First-principles data

[a mean-field microkinetic model on r²SCAN+rVV10//rev-vdW-DF2 (worse than guessing on published processes)] ABC-type thermal ALD of Mo on Mo(110) (A = MoBr₄, B = HI, C = H₂), doses: 10 Pa for 2 s then 100 Pa for 10 s then 100 Pa for 10 s, with 5 s purges (remark: this model missed its lab check; no growth of Mo, with solid MoI2 favoured; that may be false, as this functional puts deposition too far uphill): net per-cycle Mo growth at 100 °C = 0.00 atoms/nm²